First-principles data

Ir adatom (single) on Ir(111), top layer Ir_3Ti in composition
functional: r²SCAN+rVV10
remark: this method missed its lab check on metal adatoms; the added element's arrangement is assumed
E$_{ads}$ (vs. isolated atom, negative = bound): -6.024 eV